Simulation summary

Calculations on monoclinic ZrRb2Cl2Br4 (C2/m) (+2% uniaxial deformation along [010], cell otherwise fixed) with PBEsol yield an ε∞ (isotropic average) of 3.424 and a n_avg (long-wavelength limit, mean over directions) of 1.851.

With r2SCAN-L, we obtain for orthorhombic Mg3SeO2 (Cmc2_1) (remark: doubtful: the cell and its end members may not have kept one structure) a ΔH_mix relative to MgSe (P63mc) and MgO (P63mc) of 45.93 meV/atom.

Calculations on orthorhombic InScMgSi (Pmmm) with PET-OMat-S (machine-learned potential) yield a volume per atom of 20 Å³/atom.

Calculations on tetragonal PbHgS2 (P-4m2) (pressure: 1 GPa) with rVV10 yield a calculated band-gap energy of 0.3 eV.